Computed values

[HSEsol] Zr4Ru (I4/m), (100) surface, 11.7 Å film: work function = 3.7 eV
[DFT-LDA] (10-10) ordered CaMg1.5Zn0.5 surface (#194), 10.6 Å slab: work function = 3.1 eV
[r2SCAN meta-GGA] ZnAl3, (110) film, about 8 Å thick ({100} on the underlying cubic axes): work function = 4.5 eV
[DFT-LDA] (11-20) YGaGe surface (#156), 6.2 Å slab (remark: doubtful: the cell's symmetry or starting geometry may have kept it from a lower structure): work function = 4.3 eV
[HSE06 hybrid DFT] (1 0 0) RhGaO4 surface (#109), 9.5 Å slab: work function = 7.5 eV
[DFT-LDA] Ru3GaAl2 (Cmmm), (010) surface, 12.6 Å film: work function = 5.0 eV
[r2SCAN meta-GGA] (1 0 1) VSn2 surface (#140), 6.2 Å slab: work function = 4.4 eV
[HSE06 hybrid DFT] (11-20) Ba2SrZn2Ga2 surface (#166), 6.7 Å slab: work function = 2.7 eV
[TM] (11-20) La2GaAl2Ge surface (#187), 8.6 Å slab: work function = 3.8 eV
[vdW-DF-cx] Zr6S3Se8Cl, 2D sheet, two widely spaced dopants (remark: doubtful): work function = 5.1 eV
[r2SCAN meta-GGA] (0 0 1) Sc2SbSe surface (#59), 20.7 Å slab: work function = 4.5 eV
[r2SCAN meta-GGA] (1 0 1) Sr2PdIn2Sn4 surface (#139), 17.0 Å slab: work function = 3.8 eV
[r2SCAN+D3(BJ)] Cu2Bi2O2SSe (#99), 2D sheet, layer count 2 (remark: doubtful): work function = 6.3 eV
[HSE06 hybrid DFT] (1 1 0) Sc3In2Te6 surface (#12), 5.9 Å slab: work function = 4.9 eV
[HSE06 hybrid DFT] Ta2WGe3Si3 (C2), (001) surface, 6.6 Å film: work function = 4.2 eV
[HSE06 hybrid DFT] (0 1 0) Ba2CaTaO6 surface (#12), 8.9 Å slab: work function = 6.3 eV
[r2SCAN+rVV10] (1 1 0) MgIr4 surface (#87), 8.6 Å slab: work function = 5.2 eV
[r2SCAN meta-GGA] Ag3In (P63/mmc), (10-10) surface, 10.2 Å film: work function = 4.3 eV
[DFT (PBEsol)] MgRhSi2 (Cmcm), (010) surface, 4.5 Å film: work function = 4.3 eV
[r2SCAN+D3(BJ)-ATM] La4AgIn (P4/mmm), (110) surface, 8.3 Å film: work function = 3.1 eV
[DFT-LDA] (10-10) Ba2NF surface (#166), 8.0 Å slab: work function = 0.7 eV
[r2SCAN+D3(BJ)-ATM+SOC] HfTaSnSe6 (#8), 2D sheet, 1L (remark: doubtful): work function = 5.3 eV
[r2SCAN meta-GGA] (1 0 0) HfMoN2 surface (#62), 13.6 Å slab: work function = 4.4 eV
[optB88-vdW] Hf2RhZn, (110) thin film, thickness ~9 Å, Cu replacing the outermost Rh atoms: work function = 4.5 eV